Compound & Symmetry & System & Method & Remark & Result \\
\hline
HfNb2C2 & C2/m & W substituting for Nb, 1 in 14 & HISS & - & near-Fermi-level density of states (DOS, window half-width ≈ 0.4 eV) 0.219 states/eV per atom \\
Sc$_2$SbTe(110) slab & P4/mmm, #123 & film 8.7 angstroms in thickness & PET-OMAD-S (machine-learned potential) & - & surface energy γ 0.5 J/m² \\
Mn$_2$CoAl$_2$B$_2$(100) slab & Cmmm, #65 & film 7.1 angstroms in thickness & HSE12s & doubtful & workfunction 4.2 eV \\
Ca$_8$Rh(111) slab & Fm$\bar{3}$m, #225 & film 19.1 angstroms in thickness & PET-OMat-S (machine-learned potential) & - & surface energy γ 0.3 J/m² \\
Pb$_3$Zn$_2$S$_5$(010) slab & C2/m, #12 & film 8.2 angstroms in thickness & MACE-MPA-0 (machine-learned potential) & - & surface energy γ 0.1 J/m² \\
Nb$_2$WCo$_9$ & P4/mmm, #123 & - & SG4 & - & near-Fermi-level density of states (DOS, window half-width ≈ 0.4 eV) 0.974 states/eV per atom \\
BaGa2SiSe6 & P1 & neutral Ga vacancy (site 2 of 2), 30-atom cell & r2SCAN meta-GGA & - & net spin magnetic moment per cell 1 Bohr magnetons; highest spin moment of any atom 0.369 Bohr magnetons \\
TaRh(001) slab & P2/m, #10 & film 18.1 angstroms in thickness & r2SCAN+SOC & - & surface energy γ 2.4 J/m² \\
Zn2In3 & - & (100) film, about 11 Å thick & HSE06 hybrid DFT & - & workfunction 4.1 eV \\
Ag$_4$Hg$_2$SeSI$_4$ & Cm, #8 & - & r2SCAN meta-GGA & - & calculated band gap 1.6 eV \\
SnSi$_3$ & P3m1, #156 & - & r2SCAN meta-GGA & - & lattice parameter a 4.027 Å; lattice parameter c 20.07 Å \\
MgCdHg$_2$Te$_4$(11$\bar{2}$0) slab & R3m, #160 & film 6.9 angstroms in thickness & HSE12 & - & calculated min. direct gap 2.146 eV \\